{"formula": "amorphous InGaZnO4", "case": "Ga atom (bonded to 4 O; 3.55 Å from the defect) at an O vacancy (charge +2; the missing O was bonded to 2 In and 1 Zn; nearest metals Zn at 2.0 Å, In at 2.1 Å, In at 2.3 Å, Zn at 2.7 Å and Zn at 3.1 Å)", "xc": "LAK on r2SCAN geometries", "remark": "such values missed their lab check; a learned potential made the glass", "C_Q(⁷¹Ga) [MHz]": 10.1}